DFT results

* Ti₂Rh (I4/mmm, No. 139), Na incorporated on the Rh sublattice, 1 out of 9: optPBE-vdW substitution energy 3.96 eV
* ullmannite-type IrSbSe (P2₁3, No. 198): DFT (PBEsol) onset of strong absorption (10 per μm) 1.702 eV, reflectance at 589 nm 52.17 %, refractive index at 589 nm 5.747, refractive index at 193 nm 1.563, extinction coefficient at 193 nm 2.538
* GaAl₅N₅P (Cm, No. 8): hybrid DFT (HSE06) theoretical widest gap near the Fermi level 1.560 eV, theoretical gap between filled and empty levels 1.560 eV
* MgSc₃O (Pm-3m, No. 221): DFT (r2SCAN) lattice constant a 4.479 Å